{"formula": "gaseous Nb(vinyl)Cl4⁻", "case": "doublet, anion of: tetrachloro(vinyl)niobium", "xc": "ωB97X-D3(BJ)", "net Hirshfeld charge on the Nb atom [e]": 0.58, "q_Hirshfeld(vinyl) [e]": -0.30, "least positive Hirshfeld charge at a single Cl center [e]": -0.36, "Hirshfeld charge of the most positive chlorine atom [e]": -0.28, "spin population (Hirshfeld) of the niobium atom": 0.80, "Hirshfeld spin population of the vinyl group": 0.05}